When the gas-phase dissociative electron attachment e⁻ + GaMe2(hmds) → GaMe2 + hmds⁻ (hmds: bis(trimethylsilyl)amido) is calculated with B2GP-PLYP-D3(BJ)//ωB97X-D3(BJ) (remark: not checked against measurements), the 0 K thermochemical limit for the reaction is 1.68 eV.

We ran TASK on r²SCAN geometries on Al-site-doped AlSb (F-43m) with 5.4×10²⁰ Be atoms per cm³ (3.12% of that sublattice) (neutral dopant repeated periodically, cell clamped at the dopant-free r2SCAN+rVV10 lattice, SO coupling ignored) (remark: not checked against measurements) and found that its free holes per dopant is 1.